Simulation summary

When ordered Ba1.5Sr1.5OS2 [Cm] is calculated with DFT-LDA (remark: doubtful: it includes the strain energy of another functional's geometry), the ΔH_mix relative to Ba3OS2 (P-3m1) and Sr3OS2 (P-3m1) is 19.22 meV/atom.